DFT (r2SCAN) gives MnRuIrGa (F-43m) (remark: metallic, and in good metals electrons carry most of the heat) a bulk/shear modulus ratio of 1.89, a longitudinal wave speed cL of 5.56 km/s, a transverse acoustic velocity of 3.10 km/s, an average speed of sound of 3.45 km/s, a θD of 431 K and a minimal lattice thermal conductivity (k_min) of 1.2 W/(m K). DFT (r2SCAN) gives NbNi2Pt6 (C2/m) (remark: metallic, and in good metals electrons carry most of the heat) a bulk/shear modulus ratio of 2.70, a longitudinal wave speed cL of 4.57 km/s, a transverse acoustic velocity of 2.27 km/s, an average speed of sound of 2.55 km/s, a θD of 311 K and a minimal lattice thermal conductivity (k_min) of 0.85 W/(m K). DFT (r2SCAN) predicts that tetragonal Mg2ZnCrN4 (I-42m) has a bulk/shear modulus ratio of 2.19, a longitudinal wave speed cL of 7.74 km/s, a transverse acoustic velocity of 4.13 km/s, an average speed of sound of 4.61 km/s, a θD of 604 K and a minimal lattice thermal conductivity (k_min) of 1.7 W/(m K). DFT (r2SCAN) gives rhombohedral U3Pt4 (R-3) (remark: metallic, and in good metals electrons carry most of the heat) a bulk/shear modulus ratio of 5.02, a longitudinal wave speed cL of 3.04 km/s, a transverse acoustic velocity of 1.21 km/s, an average speed of sound of 1.37 km/s, a θD of 147 K and a minimal lattice thermal conductivity (k_min) of 0.40 W/(m K). DFT (r2SCAN) gives tetragonal Sr5Co2N4 (P4/ncc) a bulk/shear modulus ratio of 2.05, a longitudinal wave speed cL of 4.68 km/s, a transverse acoustic velocity of 2.54 km/s, an average speed of sound of 2.84 km/s, a θD of 306 K and a minimal lattice thermal conductivity (k_min) of 0.71 W/(m K). DFT (r2SCAN) predicts that monoclinic La4CoNi (P21/m) (remark: metallic, and in good metals electrons carry most of the heat) has a bulk/shear modulus ratio of 3.23, a longitudinal wave speed cL of 2.97 km/s, a transverse acoustic velocity of 1.39 km/s, an average speed of sound of 1.56 km/s, a θD of 151 K and a minimal lattice thermal conductivity (k_min) of 0.34 W/(m K). DFT (r2SCAN) predicts that IrAgIn4 (I4/mcm) (remark: metallic, and in good metals electrons carry most of the heat) has a bulk/shear modulus ratio of 4.02, a longitudinal wave speed cL of 3.42 km/s, a transverse acoustic velocity of 1.48 km/s, an average speed of sound of 1.67 km/s, a θD of 180 K and a minimal lattice thermal conductivity (k_min) of 0.46 W/(m K). r2SCAN+rVV10 predicts that orthorhombic ordered CuGe0.75Si0.25O3 (Pmm2) has a bulk/shear modulus ratio of 1.93, a longitudinal wave speed cL of 4.61 km/s, a transverse acoustic velocity of 2.55 km/s, an average speed of sound of 2.84 km/s, a θD of 374 K and a minimal lattice thermal conductivity (k_min) of 1.1 W/(m K). r2SCAN+U predicts that tetragonal Nb2WO6 (P42/mnm) has a bulk/shear modulus ratio of 2.77, a longitudinal wave speed cL of 7.05 km/s, a transverse acoustic velocity of 3.48 km/s, an average speed of sound of 3.91 km/s, a θD of 510 K and a minimal lattice thermal conductivity (k_min) of 1.5 W/(m K). r2SCAN+rVV10 predicts that tetragonal LaCu2Sb2O4Te2 (I4/mmm) (remark: metallic, and in good metals electrons carry most of the heat) has a bulk/shear modulus ratio of 1.82, a longitudinal wave speed cL of 3.97 km/s, a transverse acoustic velocity of 2.24 km/s, an average speed of sound of 2.49 km/s, a θD of 282 K and a minimal lattice thermal conductivity (k_min) of 0.68 W/(m K). DFT (r2SCAN) gives orthorhombic Sr2PdAuAl4 (Amm2) (remark: metallic, and in good metals electrons carry most of the heat) a bulk/shear modulus ratio of 1.60, a longitudinal wave speed cL of 4.43 km/s, a transverse acoustic velocity of 2.59 km/s, an average speed of sound of 2.87 km/s, a θD of 302 K and a minimal lattice thermal conductivity (k_min) of 0.67 W/(m K). DFT (r2SCAN) gives monoclinic Rb2ZnO2 (P21/c) a bulk/shear modulus ratio of 2.63, a longitudinal wave speed cL of 3.35 km/s, a transverse acoustic velocity of 1.68 km/s, an average speed of sound of 1.89 km/s, a θD of 204 K and a minimal lattice thermal conductivity (k_min) of 0.49 W/(m K). DFT (r2SCAN) gives tetragonal La2Co4Ge3As (P4mm) (remark: metallic, and in good metals electrons carry most of the heat) a bulk/shear modulus ratio of 1.75, a longitudinal wave speed cL of 4.98 km/s, a transverse acoustic velocity of 2.84 km/s, an average speed of sound of 3.15 km/s, a θD of 363 K and a minimal lattice thermal conductivity (k_min) of 0.89 W/(m K). DFT (r2SCAN) predicts that CoMn2Ti2S8 (C2/m) (remark: metallic, and in good metals electrons carry most of the heat) has a bulk/shear modulus ratio of 1.73, a longitudinal wave speed cL of 5.41 km/s, a transverse acoustic velocity of 3.09 km/s, an average speed of sound of 3.43 km/s, a θD of 393 K and a minimal lattice thermal conductivity (k_min) of 0.95 W/(m K). DFT (r2SCAN) predicts that tetragonal ordered Hf1.5Ti0.5Cu (P4mm) (remark: metallic, and in good metals electrons carry most of the heat) has a bulk/shear modulus ratio of 2.16, a longitudinal wave speed cL of 4.31 km/s, a transverse acoustic velocity of 2.30 km/s, an average speed of sound of 2.57 km/s, a θD of 294 K and a minimal lattice thermal conductivity (k_min) of 0.73 W/(m K). r2SCAN+rVV10 gives orthorhombic Ba2ZnBiAs (Cmc21) a bulk/shear modulus ratio of 1.94, a longitudinal wave speed cL of 3.19 km/s, a transverse acoustic velocity of 1.76 km/s, an average speed of sound of 1.97 km/s, a θD of 181 K and a minimal lattice thermal conductivity (k_min) of 0.36 W/(m K).